Simulation summary

We ran DD-RSH-CAM on a Nb atom occupying an Al lattice site (Nb_Al) in luzonite Ga3AlAs4 (P-43m) (ordered alloy) and found that its zero-phonon line energy E_ZPL for capture of an electron by the defect with charge +1 is 1.51 eV, its Franck–Condon shift for electron capture at charge +1 is 0.12 eV, its mean energy of the phonons coupled to electron capture by a center of charge +1 is 27 meV, its lower bound on the Huang–Rhys factor S for electron capture in charge state +1 is 4.4, its classical NMP barrier (e⁻ capture, initial charge state +1) is 3.96 eV and its peak emission energy Eem for electron capture at charge +1 (if radiative) is 1.38 eV.
We ran r2SCAN with HSE06 band edges on Pd on Al's site in ScAl7N8 (Cm) (an ordered alloy, on the 2a site with 4 N neighbours at a mean 1.91 Å) and found that its zero-phonon line energy E_ZPL for capture of an electron by the defect with charge 0 is 2.93 eV, its Franck–Condon shift for electron capture at charge 0 is 0.96 eV, its mean energy of the phonons coupled to electron capture by a center of charge 0 is 54 meV, its lower bound on the Huang–Rhys factor S for electron capture in charge state 0 is 17.6, its classical NMP barrier (e⁻ capture, initial charge state 0) is 1.02 eV and its FWHM at 300 K of the luminescence from electron capture by a centre of charge 0 is 0.61 eV.
When Bi on Al's site in Al2SbAs (P-4m2) (an ordered alloy) is calculated with HSE, the zero-phonon line energy E_ZPL for capture of an electron by the defect with charge +1 is 0.76 eV, the Franck–Condon shift for electron capture at charge +1 is 0.14 eV, the mean energy of the phonons coupled to electron capture by a center of charge +1 is 30 meV, the lower bound on the Huang–Rhys factor S for electron capture in charge state +1 is 4.8, the classical NMP barrier (e⁻ capture, initial charge state +1) is 0.67 eV and the peak emission energy Eem for electron capture at charge +1 (if radiative) is 0.62 eV.
When a W atom occupying an As lattice site (W_As) in monoclinic arsenic triselenide (P2_1/c) (site 4e (3 × Se, mean bond length 2.43 Å)) is calculated with r2SCAN+rVV10 with HSE06 band edges (remark: a lower state may be missing), the zero-phonon line energy E_ZPL for capture of an electron by the defect with charge +2 is 1.35 eV, the Franck–Condon shift for electron capture at charge +2 is 0.38 eV, the mean energy of the phonons coupled to electron capture by a center of charge +2 is 12 meV, the lower bound on the Huang–Rhys factor S for electron capture in charge state +2 is 30.6, the classical NMP barrier (e⁻ capture, initial charge state +2) is 0.61 eV and the FWHM at 300 K of the luminescence from electron capture by a centre of charge +2 is 0.33 eV.
When a Re atom occupying a Mg lattice site (Re_Mg) in MgZnO2 (Pmc2_1) (ordered alloy) is calculated with r2SCAN with HSE06 band edges (remark: an unsure finite-size correction), the zero-phonon energy for hole capture at a centre of charge +2 is 2.01 eV, the Franck-Condon shift dFC for capture of a hole by a center of charge +2 is 0.97 eV, the mean energy of the phonons coupled to hole capture by a centre of charge +2 is 70 meV, the lower bound to the Huang-Rhys S factor for hole capture at a centre in charge state +2 is 13.8, the classical barrier for nonradiative hole capture in charge state +2 is 0.28 eV and the spectral width of the emission at T = 300 K (h⁺ capture, initial q = +2) is 0.65 eV.
We ran r2SCAN with HSE06 band edges on an Ir atom occupying a Ti lattice site (Ir_Ti) in rhombohedral barium titanate (remark: a charge may not be stable) and found that its zero-phonon line energy E_ZPL for capture of an electron by the defect with charge 0 is 2.02 eV, its Franck–Condon shift for electron capture at charge 0 is 0.67 eV, its mean energy of the phonons coupled to electron capture by a center of charge 0 is 71 meV, its lower bound on the Huang–Rhys factor S for electron capture in charge state 0 is 9.4, its classical NMP barrier (e⁻ capture, initial charge state 0) is 0.67 eV and its FWHM at 300 K of the luminescence from electron capture by a centre of charge 0 is 0.55 eV.
When a Hf atom occupying an Al lattice site (Hf_Al) in Ga3AlP4 (P-43m) (ordered alloy) is calculated with r2SCAN with HSE06 band edges (remark: this method missed its lab check on levels), the zero-phonon energy for hole capture at a centre of charge 0 is 1.68 eV, the Franck-Condon shift dFC for capture of a hole by a center of charge 0 is 0.07 eV and the spectral width of the emission at T = 300 K (h⁺ capture, initial q = 0) is 0.15 eV.
We ran DD-RSH-CAM on an interstitial K atom (K_i) in bixbyite dysprosium oxide (remark: a lower state may be missing; the carriers may be the host's own; this method missed its lab check on levels) and found that its zero-phonon energy for hole capture at a centre of charge 0 is 5.65 eV, its Franck-Condon shift dFC for capture of a hole by a center of charge 0 is 1.15 eV, its mean energy of the phonons coupled to hole capture by a centre of charge 0 is 49 meV, its lower bound to the Huang-Rhys S factor for hole capture at a centre in charge state 0 is 23.4, its classical barrier for nonradiative hole capture in charge state 0 is 4.42 eV and its luminescence band maximum for radiative capture of a hole by the defect with charge 0 is 4.51 eV.
When vanadium (V, which isn't a vacancy) on Cd's site in Mg3CdTe4 (P-43m) (an ordered alloy) is calculated with DD-RSH-CAM (remark: this method missed its lab check on levels), the zero-phonon line energy E_ZPL for capture of an electron by the defect with charge +1 is 2.60 eV, the Franck–Condon shift for electron capture at charge +1 is 0.40 eV, the mean energy of the phonons coupled to electron capture by a center of charge +1 is 24 meV, the lower bound on the Huang–Rhys factor S for electron capture in charge state +1 is 16.8, the classical NMP barrier (e⁻ capture, initial charge state +1) is 3.02 eV and the peak emission energy Eem for electron capture at charge +1 (if radiative) is 2.20 eV.
When Re on In's site in InAl7N8 (Cm) (an ordered alloy) is calculated with DD-RSH-CAM, the zero-phonon energy for hole capture at a centre of charge +1 is 2.87 eV, the Franck-Condon shift dFC for capture of a hole by a center of charge +1 is 0.74 eV, the mean energy of the phonons coupled to hole capture by a centre of charge +1 is 79 meV, the lower bound to the Huang-Rhys S factor for hole capture at a centre in charge state +1 is 9.4, the classical barrier for nonradiative hole capture in charge state +1 is 1.52 eV and the luminescence band maximum for radiative capture of a hole by the defect with charge +1 is 2.12 eV.
When a Ce atom occupying a Zr lattice site (Ce_Zr) in HZO (P-1) (ordered alloy) is calculated with DD-RSH-CAM (remark: not checked against measurements), the zero-phonon energy for hole capture at a centre of charge -1 is 4.40 eV, the Franck-Condon shift dFC for capture of a hole by a center of charge -1 is 1.17 eV, the mean energy of the phonons coupled to hole capture by a centre of charge -1 is 78 meV, the lower bound to the Huang-Rhys S factor for hole capture at a centre in charge state -1 is 15.1, the classical barrier for nonradiative hole capture in charge state -1 is 2.22 eV and the luminescence band maximum for radiative capture of a hole by the defect with charge -1 is 3.23 eV.
When a Re atom occupying a Zn lattice site (Re_Zn) in MgZnSe2 (P-4m2) (ordered alloy) is calculated with DD-RSH-CAM, the zero-phonon energy for hole capture at a centre of charge 0 is 1.49 eV, the Franck-Condon shift dFC for capture of a hole by a center of charge 0 is 0.46 eV, the mean energy of the phonons coupled to hole capture by a centre of charge 0 is 27 meV, the lower bound to the Huang-Rhys S factor for hole capture at a centre in charge state 0 is 17.0, the classical barrier for nonradiative hole capture in charge state 0 is 0.58 eV and the luminescence band maximum for radiative capture of a hole by the defect with charge 0 is 1.03 eV.